DFT results

| Crystal | Space group | Case | Method | Remark | Result |
|---|---|---|---|---|---|
| c-boron nitride | - | magnesium replacing boron (MgB), charge state +1, 2 unpaired electrons | r2SCAN | rough, as its spin state depends on the k-points; sensitive to a small gap between the defect's levels | Mg–N stretching force constant for the nearest N atom 20.9 eV/Å²; k_stretch(Mg–N) for the 2nd–4th closest N atoms to Mg 16.1 eV/Å² |
| beta-silicon nitride | P63/m | magnesium replacing silicon (MgSi), uncharged, 2 unpaired e⁻ | r2SCAN | the force constants are rough; sensitive to a small gap between the defect's levels | force constant k of the Mg–N stretch (2 nearest N atoms) 11.9 eV/Å²; Mg–N stretching force constant for the 3rd nearest N atom 10.2 eV/Å²; Mg–N stretching force constant for the 4th nearest N atom 9.4 eV/Å² |